First-principles data

PBEsol predicts that MgAuCd (F-43m, #216) has a magnetic moment of 0.00 μB/atom.